Computed values

We ran r²SCAN with HSE06 band edges on Ag vacancy in AgCd2AlS4 [I-42m] (in the growth that favours it most) (remark: further charges may be stable) and found that its formation energy with the Fermi level at midgap is 0.41 eV. We ran r²SCAN with HSE06 band edges on Al on the Zr site in Sr2ZrO4 [Pbam, No. 55] (in the growth environment that most promotes this defect) (remark: further charges may be stable) and found that its formation energy with the Fermi level at midgap is 0.61 eV.